| Compound | Symmetry | Functional | Remark | Energy of formation [eV/atom] |
|---|---|---|---|---|
| VTa₃Si₄ | Pmmm | r2SCAN | - | -0.2 |
| TaTe₄ | P4/mcc | r2SCAN | - | -0.3 |
| NbP | P6₃/mmc | PBE | - | -0.6 |
| ZnGa₂S₄ | P4̄2m | r2SCAN+D3(BJ) | doubtful: it includes the strain energy of another functional's geometry | -1.0 |
| MoPdSi | F-43m | MACE-MPA-0 (machine-learned potential) | - | 0.1 |
| ordered W₀.₅Mo₀.₅STe | P6̄m2 | PET-OMat-S+D3(BJ) (machine-learned potential) | - | -0.5 |
| Cd2MnO4 | Fmmm | r2SCAN | doubtful: it includes the strain energy of another functional's geometry | -1.5 |
| SnSi₅Ge₆ | C2 | SevenNet-l3i5 (machine-learned potential) | - | 0.0 |